Calculated properties

gaseous BH(NH2)2, name: diaminoborane | CCSD(T)//ωB97X-D3(BJ) (remark: not checked against measurements) | adiabatic ionization potential: 9.38 eV
atomic Br adsorbed on Al/Sc-terminated Al3Sc(111) precovered with 13.8 Al per nm², in-plane cell area 1.16 nm² | rev-vdW-DF2 | minimum adsorbate–surface Br–Al distance: 2.64 Å
clean In0.5Ga0.5As(110), reaction PH3(g) → PH2* + H* (dissociative adsorption; PH2 goes to the Ga atom and H to the As atom) at two bonded surface atoms (bare Ga and bare As), 1.46 nm² cell | transition-state theory on HSE06-D3(BJ)//r²SCAN+rVV10 (remark: r2SCAN+rVV10 missed its lab check on barriers; one random arrangement of the alloy) | base-10 logarithm of the per-site rate (s⁻¹, per free site) of barrier crossing from the gas at 1 Torr and 400 °C: -1.2 | base-10 logarithm of the per-site rate (s⁻¹, per free site) of barrier crossing from the gas at 1 Torr and 550 °C: -0.4 | base-10 logarithm of the per-site rate (s⁻¹, per free site) of barrier crossing from the gas at 1 Torr and 700 °C: 0.1 | lg(k/s⁻¹), adsorbed state → TS, at 400 °C: 2.7 | lg(k/s⁻¹), adsorbed state → TS, at 550 °C: 4.4 | lg(k/s⁻¹), adsorbed state → TS, at 700 °C: 5.7
gas-phase bond fission of MoFCl4 yielding MoFCl3 + Cl | B2GP-PLYP-D3(BJ)//ωB97X-D3(BJ) (remark: not checked against measurements) | ΔE_diss(0 K): 2.21 eV
aqueous-phase hydrolysis of the Si-C linkage by H3O⁺ in the Si(OH)F2-CH3 cluster representing a low-κ organosilicate dielectric, extra explicit waters: 3, etchant: 1 M, mechanism: associative | LC-ωPBE-D3(BJ)/SMD//B3LYP-D4 (remark: this method missed its lab check; in ωB97M-V/SMD it lies below a neighboring minimum, so is no barrier from that side; probably too high, as the hydronium must stay beside the bond) | activation free energy ΔG‡ from the isolated reactants to TS1 at 25 °C (H transfer with formation of the Si-O bond): 68.8 kJ mol⁻¹
H2PO4⁻-promoted Si–O bond hydrolysis of the SiO2 cluster model Si(OH)F2-OSiH3 in water, extra explicit waters: 3, etchant: 1 M, mechanism: associative | ωB97M-V/C-PCM//B3LYP-D4 (remark: this method missed its lab check; the change with temperature is unreliable) | decadic logarithm of the Eyring–Polanyi rate per bond in s⁻¹ at 80 °C with etchant at 1 mol dm⁻³: 6.3 | decadic logarithm of the Eyring–Polanyi rate per bond in s⁻¹ at 160 °C with etchant at 1 mol dm⁻³: 5.7
N2H4 precursor or reactant on an unpassivated α-Al2O3(0001) surface, adsorbed without dissociation, 0.73/nm² | rev-vdW-DF2//r²SCAN+rVV10 | adsorption energy, defined as E(adsorbate/surface) − E(surface) − E(free adsorbate): -1.86 eV
orthorhombic HfO2(100) on amorphous Al2O3, mean line of the regular Al atoms inside the amorphous Al2O3 in a stack | PBEsol ΔSCF on HSE06 geometries (remark: one small model of the interface) | core-level Al 2p binding energy (from the valence band maximum of orthorhombic HfO2, calibrated to one measured line): 72.56 eV
amorphous phase of HfSiO4, one Ne atom | transition-state theory on r²SCAN on r²SCAN+rVV10 geometries (remark: not checked against measurements; a learned potential made the glass; uncertain by an order of magnitude or more; a real film may be far more permeable; in some cells the top is approximate, as no saddle converged) | median log10 gas permeability over 5 cells (mol·m⁻¹·s⁻¹·Pa⁻¹, dilute limit, 25 °C): -29.5 | median log10 gas permeability over 5 cells (mol·m⁻¹·s⁻¹·Pa⁻¹, dilute limit, 200 °C): -23.7 | median log10 gas permeability over 5 cells (mol·m⁻¹·s⁻¹·Pa⁻¹, dilute limit, 400 °C): -20.8 | median log10 gas permeability over 5 cells (mol·m⁻¹·s⁻¹·Pa⁻¹, dilute limit, 900 °C): -17.8
rutile (titania), gold in an interstitial position (Au_i) | DD-RSH-CAM (remark: this charge state isn't settled) | Au–O nearest-neighbour bond length for charge +5: 1.92 Å | Au–O nearest-neighbour bond length for charge +3: 1.93 Å | Au–O nearest-neighbour bond length for charge +2: 1.99 Å | Au–O nearest-neighbour bond length for charge +1: 1.99 Å
Al5W in P6322, W on Al's site paired with one Al vacancy | r²SCAN + transition-state theory with r²SCAN vibrations (remark: this method missed its lab check on diffusion in compounds; a lower path may exist) | log₁₀(D_d / cm² s⁻¹) of the defect itself at 300 °C, perpendicular to the c axis: -19.9
the aqueous cleavage of the Si-N bond of Si(OH)3-NHSiH3 (a cluster model of silicon nitride) by NH2O⁻, 3 further explicit waters, etchant at 1 mol/L, associative path | ωB97M-V/SMD//B3LYP-D4 (remark: this method missed its lab check) | Gibbs free energy of association of the separated reactants into the reactant complex at 25 °C: -17.9 kJ mol⁻¹ | G(TS1) − G(separated reactants) for Si–O formation at 25 °C: 19.2 kJ mol⁻¹ | free energy of intermediate 1 (adduct) at 25 °C with respect to the separated reactants: -8.4 kJ mol⁻¹ | free energy of the hydrogen-transfer transition state TS2 with respect to the isolated reactants at 25 °C: 36.4 kJ mol⁻¹ | relative free energy at 25 °C of the adduct formed as the second intermediate, with the sum of the isolated reactants set to zero: 29.2 kJ mol⁻¹ | free energy of the product complex with respect to the isolated reactants at 25 °C: -31.9 kJ mol⁻¹
Ta-substituted IrSi(011) (Si-terminated, one Si → Ta, site depth 4.5 Å), indices refer to a cell with b < a < c | rev-vdW-DF2 (remark: a whole plane shifted sideways, so it may depend on the slab's size) | height h of Ta above the top atoms of the bare surface: -4.51 Å | Δr(Ta) relative to the lattice site: 0.59 Å | distance between Ta and the closest Ir atom: 2.48 Å | distance between Ta and the closest Si atom: 2.90 Å | QTAIM charge of Ta: 1.53 e | largest host-lattice atomic displacement u_max: 0.65 Å
clean NiSi(010) slab (Miller indices referred to the Pnma cell with b shortest), surface Ni atom (bonded to 4 Si, and to Si of the adsorbate; level with the adsorbate-free surface's top heavy atom) beside reacted Si2H6 (split into H4Si2 (on Ni) and 2 × H (on Si)), adsorbed at an areal density of 0.89/nm² | RPBE ΔSCF on r²SCAN+rVV10 geometries (remark: its lab check passed, but had no case like this; the thin slab distorts; the surface is metastable, as it has a lower form; other products may be lower) | E_B(Ni 2p3/2) − E_B(substrate Ni 2p3/2): -0.38 eV
substitutional fluorine impurity (F_O) in amorphous In-Ga-Zn-O of composition In:Ga:Zn = 3:2:1, on a threefold O site with Ga (1.85, 1.88 Å) and In (2.20 Å) neighbors in the defect-free host, Fermi energy at the conduction band edge, with respect to ½F2 and ½O2 | DFT-HSE06 (remark: a learned potential made the glass; not checked against measurements; one site in one model) | formation energy in charge state +1: -0.74 eV | formation energy in charge state -1: 1.51 eV
monoclinic hafnia, iron in an interstitial position (Fe_i), charge +3, spin 3/2, about Ci symmetry, nucleus: O with 3 Hf at 2.07 to 2.08 Å, 3.63 Å from the atom with the most spin, mean of 2 alike | DFT-HSE06 | ¹⁷O principal hyperfine coupling constant (smallest in magnitude): 0.01 MHz | intermediate-magnitude principal value of the ¹⁷O hyperfine tensor: -0.16 MHz | principal component of A(¹⁷O) with the largest absolute value: -1.37 MHz | core-polarisation term of the isotropic ¹⁷O HFCC: 0.13 MHz
zinc-blende cadmium sulphide in F-43m, arsenic in an interstitial position (As_i) | DFT-r2SCAN | As–S nearest-neighbour bond length for charge +2: 2.26 Å | As–S nearest-neighbour bond length for charge +1: 2.32 Å | As–S nearest-neighbour bond length for charge 0: 2.21 Å
amorphous-phase HfF4, reaction Hf(TMEDA)* + 4 F* → Hf vacancy + HfF4(TMEDA)(g) (TMEDA = tetramethylethylenediamine) at a top Hf atom (originally bonded to 6 F), surface area of 1.39 nm² per cell | r²SCAN+rVV10 (remark: not checked against measurements; one site of one small amorphous model) | desorption energy of the volatile etch product: 3.23 eV
Si(100)-(2×1) with every dimer capped by one OH and one H, the OH groups aligned on one side of the row, Br atom (in HBr; bonded to H; accepting an H bond from O) of reacted HBr (split into Br (with no bond to the surface) and H (on O)), adsorbed at an areal density of 0.85/nm² | PBEsol ΔSCF on r²SCAN+rVV10 geometries (remark: its lab check passed, but had no case like this; other products may be lower) | Br 3d5/2 XPS peak position on a binding-energy scale zeroed at the adsorbate-free surface's vacuum level and calibrated with one measured line: 72.87 eV
hydroxylated monoclinic ZrO2 (-111) facet with 4.5 μ-OH groups per nm², Hf atom (in Cl2HHfO; bonded to O and 2 Cl, and to 3 O of the surface) of the adsorbed product of the step O-HfCl3* + H2O → O-HfCl2(OH)* + HCl (earlier: HfCl4 binds at O-H and loses Cl as HCl), adsorbed at an areal density of 0.75/nm² | r²SCAN ΔSCF on r²SCAN+rVV10 geometries (remark: not checked against measurements; the product may have lower forms; less sure for a transition metal in a compound) | XPS chemical shift of Hf 4f7/2 vs. Hf bonded to 4 Cl in HfCl4(g): -3.25 eV | initial-state contribution to the Hf 4f7/2 core-level shift relative to Hf bonded to 4 Cl in gas-phase HfCl4: -2.10 eV | Hf 4f7/2 BE shift due to final-state effects, referenced to Hf with 4 bonded Cl neighbors in HfCl4 vapor: -1.15 eV
GaN(10-10) surface without adsorbates, neutral B atom on Ga's site, A = 1.32 nm² per surface cell | rev-vdW-DF2//r²SCAN+rVV10 (remark: r2SCAN+rVV10 missed its lab check) | ΔE_seg from layer 6 to the surface layer, negative when the atom prefers the surface layer: -1.71 eV | subsurface segregation energy from layer 6 to layer 2, negative if favored: -0.58 eV | E_seg (layer 6 → layer 3), negative if favorable: -0.07 eV | fourth-layer segregation energy, referenced to the sixth layer, negative if favourable: -0.08 eV
single interstitial In atom in a-SiOCN:H with 11% H, charge q = +3, E_F − E_VBM = E_g/2, mean of the per-cell minimum-energy sites | DD-PBE0 on r²SCAN geometries (remark: not checked against measurements; the glass is a bond-switching model; the glass settled further in some cells) | insertion energy relative to an isolated In atom: 3.90 eV
amorphous InGaZnO4, O atom (bonded to 1 In, 1 Ga and 2 Zn; 3.44 Å from the defect) at an O vacancy holding one H (charge -1; as H on metal; the missing O was bonded to 1 In, 1 Ga and 1 Zn; nearest metals Ga at 1.8 Å, Zn at 2.1 Å, In at 2.6 Å, Zn at 2.7 Å and Zn at 3.3 Å) | DFT-r2SCAN (remark: not checked against measurements; a learned potential made the glass; it may ionize in a larger cell; metals trap two of the electrons, and in HSE06 such forms are almost never as stable as charge +1; includes a lasting rearrangement of the glass; without the cell's charged background, about 0.2 eV higher per unit of positive charge; with the core hole its sign may differ) | O 1s BE shift (initial state only) vs. mean O BE of the defect-free film: 0.24 eV | O 1s binding energy shift without final-state effects, relative to the same atom in the absence of the defect: -0.02 eV
H-passivated Si(001)-(2×1), reaction SiH4(g) + H* → SiH3* + H2(g) (exchange with a surface group; the two bonds swap partners) at a surface Ge atom next to Ge, A = 2.36 nm² per surface cell | RPBE//r²SCAN+rVV10 (remark: not checked against measurements) | adsorption energy before reaction (negative if bound): 0.19 eV | reaction energy after desorption of the gaseous product, relative to the separated reactants: -0.10 eV | reaction energy to the adsorbed product state, referenced to the separated reactants, before desorption: -0.11 eV | product desorption energy: 0.01 eV
outward diffusion of C at the Al-terminated RuAl(100) surface, 1.4 C atoms/nm², from its most stable site up to 2.15 Å deep to that on the surface | r²SCAN+rVV10 + harmonic transition-state theory on rescaled rev-vdW-DF2 geometries and vibrations (remark: not checked against measurements) | decimal logarithm of the rate constant k in reciprocal seconds at 200 °C: 1.4 | decimal logarithm of the rate constant k in reciprocal seconds at 300 °C: 3.5 | decimal logarithm of the rate constant k in reciprocal seconds at 400 °C: 4.9
cyclo[CCH2CH2CHCHCH2CH2CH] adsorbed on Ir(111) precovered with 3.9 C per nm², 1.03 nm² cell | rev-vdW-DF2 (remark: the layer rearranges into a higher form than its reference, and a lower one may exist; the search may have missed a lower arrangement of the layer) | minimum adsorbate–surface C–Ir distance: 2.06 Å | maximum C–C bond distance in the adsorbate: 1.55 Å
SiCl4 on clean Ru(0001), adsorbed without dissociation, 0.99/nm² | r²SCAN+rVV10 (remark: at best metastable, as a reacted form is lower in r2SCAN+rVV10) | shortest Cl-Ru bond length between adsorbate and surface: 2.65 Å | maximum change in Si–Cl bond length upon adsorption: 0.018 Å
gas-phase dissociative electron attachment e⁻ + Se(OH)(OEt) → Se(OH) + OEt⁻ | r²SCAN-D4//ωB97X-D3(BJ) (remark: not checked against measurements) | thermochemical threshold at 0 K: 0.76 eV
non-crystalline In–Ga–Zn oxide with [In]:[Ga]:[Zn] = 2:1:1, H atom (of a hydroxyl; nearest O at 1.007 and 1.58 Å; its O has Ga at 1.87 Å (which has 4 O), Ga at 1.94 Å (6 O)) at interstitial H (charge +1; as a hydroxyl; nearest metals Ga at 2.3 Å, In at 2.4 Å, Ga at 2.5 Å, Ga at 2.8 Å and In at 3.0 Å) | DFT-r2SCAN (remark: such values missed their lab check, which had only other elements; a learned potential made the glass) | C_Q (e²qQ/h) of ²H: 0.171 MHz | electric-field-gradient (EFG) asymmetry η: 0.13
wurtzite AlN with Dy on 33.3% of the cation sites, stress-free, one quasi-random Al32Dy16N48 cell | DFT (LDA) (remark: the same calculation in r2SCAN+rVV10 missed its lab check) | piezoelectric coupling coefficient k_t^2: 14.4 %
CH2CC* → CHCC* + H* on the Si-terminated CoSi2(111) surface | rev-vdW-DF2 (remark: not checked against measurements) | reaction energy with each species adsorbed separately: 0.26 eV
wet-etch step in which aqueous H2O2 breaks the Al-O bond of the Al2O3 cluster model Al(OH)2(H2O)-OAl(OH)2(H2O) while keeping its own O-O bond, extra explicit waters: 3, etchant: 1 M, path: new group binds to the metal first | LC-ωPBE-D3(BJ)/SMD//B3LYP-D4 (remark: this method missed its lab check; the metal has fewer neighbors than in many solids, so may react far more easily than its film; the metal may hold too few waters; ωB97M-V's barriers on metals are below measured ones; forms with a further bridge, which can be much lower, were left out) | ΔG‡(25 °C, largest rise from reactants or any earlier minimum): 55.3 kJ mol⁻¹ | decadic logarithm of the Eyring–Polanyi rate per bond in s⁻¹ at 25 °C with etchant at 1 mol dm⁻³: 3.1